Calculated properties

compound	symmetry	case	method	remark	result
Zr3Ni4Si2	P-62m	(10-10) surface, 16.3 Å film	DFT (r2SCAN)	-	surface energy σ 2.29 J/m2
orthorhombic ordered InAs₀.₈Sb₀.₂	Imm2, No. 44	(100) surface, d_slab = 4.4 Å	DFT (PBEsol)	-	VBM depth below vacuum 5.04 eV
Sb₅Sc₄Ti	-	(001) film, film thickness ~14 Å, {100}-oriented with respect to the parent cubic axes, Zr in place of the outermost Sc	hybrid DFT (HSE06)	-	calculated band gap 0.00 eV
hexagonal Co₇Fe	P-6m2, No. 187	(11-20) surface, d_slab = 3.7 Å	DFT (r2SCAN)	-	electron work function 4.35 eV
V4CrIr5	P4/mmm	-	DFT (PBEsol)	without LO-TO splitting	highest-frequency Γ mode without LO–TO splitting 301 1/cm
triclinic Bi₅SbSe₂Te₇	P1, No. 1	P incorporated on the Se sublattice (P_{Se}) (next to 6 Bi), sublattice concentration 1/4	rVV10	-	substitutional energy 1.62 eV
orthorhombic LaNi₆Pt₄Y	Immm, No. 71	-	DFT (r2SCAN)	-	net magnetic moment μ 0.32 Bohr magnetons per atom
tetragonal LaRhSn₃	I4mm, No. 107	(100) surface, d_slab = 9.5 Å	DFT (PBEsol)	-	D(E) averaged from about 0.2 eV below to about 0.2 eV above EF 0.489 states/eV per atom
tetragonal Al₂GaPbPt₁₂	I4/mmm, No. 139	-	MACE-MPA-0 (machine-learned potential)	-	E_f -0.47 eV/atom
tetragonal Pt₇Ti	I4/mmm, No. 139	(100) surface, d_slab = 7.8 Å	hybrid DFT (HSE06)	-	electron work function 5.17 eV
orthorhombic AlHf₃InTi₃	Pmm2, No. 25	-	DFT (r2SCAN)	-	unit-cell edge length a 4.860 Å; lattice parameter b 5.875 Å; lattice constant c 5.412 Å; mass density 8.822 g/cc; avg. NN distance rNN 2.929 Å; avg. distance from Al to its 12 NNs 3.010 Å
KMnF3	-	(100) film, about 9 Å thick, with Cl for the outermost F	hybrid DFT (HSE06)	-	calculated band gap 4.14 eV
monoclinic Al₅Ga₄Zn	P2/m, No. 10	(110) surface, d_slab = 4.1 Å	hybrid DFT (HSE06)	-	D(E) averaged from about 0.2 eV below to about 0.2 eV above EF 0.328 states/eV per atom
monoclinic CdS₂Te₃Zn₄	Cm, No. 8	(010) surface, d_slab = 8.3 Å	HISS	doubtful: it includes the strain energy of another functional's geometry	surface energy σ 0.32 J/m2
Ca2AlF8	C2/m	(100) surface, 8.8 Å film	DFT (r2SCAN)	-	calculated band gap 0.00 eV
Hf2Sn3S9Se	Cm	-	HSE06+D3(BJ)	-	calculated band gap 1.62 eV
hexagonal CaCu₂Si	P6₃/mmc, No. 194	-	DFT (PBEsol)	-	E_f -0.34 eV/atom
LaSn	-	(001) film, ≈13 Å thick, La → Eu substitution at the outermost La sites	hybrid DFT (HSE06)	-	net magnetic moment μ 1.29 Bohr magnetons per atom
Co₃Fe₄	-	(001) film, film thickness ~10 Å, {100}-oriented with respect to the parent cubic axes, Mn in place of the outermost Fe	DFT (PBEsol)	-	D(E) averaged from about 0.2 eV below to about 0.2 eV above EF 0.407 states/eV per atom; degree of spin polarisation around EF -19.69 %; largest single-site spin moment (m_max) 3.712 μ_B
wurtzite InP	P6₃mc, No. 186	Nb incorporated on the In sublattice (Nb_{In}), sublattice concentration 1/18	hybrid DFT (HSE06)	-	unit-cell edge length a 4.164 Å; lattice constant c 6.822 Å; average distance from the impurity site to the 4 nearest atoms 2.487 Å; per-atom volume change ΔV/V0 -0.293 %
trigonal BaCoLa₂	P-3m1, No. 164	-	PET-OMat-S (machine-learned potential)	-	elastic tensor component C44 10.23 GPa; Hill-averaged Poisson ratio 0.279; polycrystalline P-wave velocity 2.463 km/s; isotropic aggregate VS 1.363 km/s; Debye temperature from elastic constants 135.1 K
tetragonal Co₂GePSr	I4mm, No. 107	-	PBEsol+DMFT	-	maximum PM-phase persistent d-shell moment 0.128 μ_B; largest instantaneous d-shell moment m_inst 1.390 μ_B
monoclinic Al₃As₅Ga₃N	Pm, No. 6	-	DFT (r2SCAN)	-	unit-cell edge length a 5.398 Å; lattice parameter b 3.852 Å; lattice constant c 11.71 Å
orthorhombic MgPb₂Se₅Sn₂	Imm2, No. 44	neutral antisite Se on the Pb sublattice (Se_{Pb}) (site 2 of 2), pure-element reservoirs, 30-atom supercell	DFT (PBEsol)	-	E_f 1.96 eV
orthorhombic Ga₄La₃Pt₄	Immm, No. 71	-	DFT (PBEsol)	-	bulk modulus B0 109 GPa
orthorhombic Ag₂Pd	Pnma, No. 62	(001) surface, d_slab = 18.1 Å	DFT (r2SCAN)	-	electron work function 4.55 eV
HfN₄Sc₅	-	(100) film, approximately 13 Å thick, indexed in the ordered unit cell, with Al on the outermost Sc sites	DFT-LDA	-	electron work function 3.75 eV
Mg2Sb3As	Cm	-	SOGGA	doubtful: it includes the strain energy of another functional's geometry	E_f -0.13 eV/atom
tetragonal CsF₅Pb₂	I4/mmm, No. 139	(100) surface, d_slab = 7.1 Å	HSEsol	doubtful: the cell's symmetry or starting geometry may have kept it from a lower structure	calculated band gap 3.37 eV
HfSSe₉Sn₄	-	P incorporated on the Se sublattice (P_{Se}) (site 2 of 9) in a sheet, sublattice concentration 1/18	r²SCAN+rVV10	-	calculated widest gap in the density of states around EF 0.301 eV; calculated HOMO-LUMO energy gap ΔEHL 0.000 eV
monoclinic HgMg₂Te₄Zn	Pm, No. 6	neutral Mg vacancy (V_{Mg}) (site 1 of 2), pure-element reservoirs, 32-atom supercell	r²SCAN-L	doubtful: it includes the strain energy of another functional's geometry	E_f 3.70 eV
LaCmCl6	P-6	-	DFT (PBEsol)	-	Hill-averaged Poisson ratio 0.280; polycrystalline P-wave velocity 3.624 km/s; isotropic aggregate VS 2.004 km/s; Debye temperature from elastic constants 227.8 K